ordered Zr₀.₇₅Ti₀.₂₅As (P3m1), neutral As monovacancy (V_As) (site 2 of 4), 32-atom cell | DFT (r2SCAN) | DOS within ~0.4 eV of EF: 0.465 states/eV per atom